| Crystal | Symmetry | Method | Result |
|---|---|---|---|
| antimony pentoxide (Sb$_{2}$O$_{5}$) | Fdd2 | DFT (r2SCAN) | total magnetic moment per atom 0.0 Bohr magnetons per atom |
| CoMoO5P | Imma, orthorhombic | r2SCAN+U | volume 12 Å³/atom |
| Co3CuN | Pm-3m | PBEsol+DMFT at 600 K with a fixed double counting | smaller of the magnetic-ion shares of the valence and conduction band edge states in DMFT, taken as 0 when no gap exists or a wide band sets it 0.0 %; site-averaged persistent magnetic moment μ_Co in DMFT 0.8 μ_B |
| hexagonal delafossite YCuO$_{2}$ | - | DFT (PBE) | mass density 4.90 g/cm³; E$_{compound}$ − E$_{competing}$ phases -2 meV atom⁻¹; cohesive energy per atom 5.87 eV per atom |
| zinc platinum oxide ZnPtO$_{3}$ | R-3 | DFT (r2SCAN) | volume 11 Å³/atom |
| Pd2CdTl | P4/mmm | DFT (r2SCAN) | total magnetic moment per atom 0.0 Bohr magnetons per atom |
| KCrOF$_{2}$ | P4/mmm | DFT (PBE) | mass density 3.65 g/cm³; E$_{compound}$ − E$_{competing}$ phases 226 meV atom⁻¹; cohesive energy per atom 4.40 eV per atom; density of states at the Fermi level 0.28 per eV per atom |
| RhSn | P63/mmc | DFT (r2SCAN) | total magnetic moment per atom 0.0 Bohr magnetons per atom |
| Sr2LuTaO6 | C2/m | hybrid DFT (HSE06) | total magnetic moment per atom 0.0 Bohr magnetons per atom |
| calcium zinc nitride Ca$_{7}$Zn$_{2}$N$_{10}$ | I4/mmm | DFT (r2SCAN) | total magnetic moment per atom 0.1 Bohr magnetons per atom |
| KScSiO4 | I-4 | DFT (r2SCAN) | volume 18 Å³/atom |
| potassium thallium bromide KTlBr$_{2}$ | Amm2 | r2SCAN+rVV10 | bulk modulus 20 GPa |
| NaMgBi | P-62m | DFT (r2SCAN) | mass density 5.14 g/cm³; E$_{compound}$ − E$_{competing}$ phases 79 meV atom⁻¹; cohesive energy per atom 2.15 eV per atom; density of states at the Fermi level 0.04 per eV per atom |
| HSBr | P2$_{1}$ | rev-vdW-DF2 | mass density 3.15 g/cm³; E$_{compound}$ − E$_{competing}$ phases 87 meV atom⁻¹ |
| Na3MnPO | P4/nmm | DFT (r2SCAN) | formation energy -1.0 eV per atom |
| sodium indium fluoride NaIn$_{3}$F$_{6}$ | Fm-3m | DFT (r2SCAN) | volume 16 Å³/atom |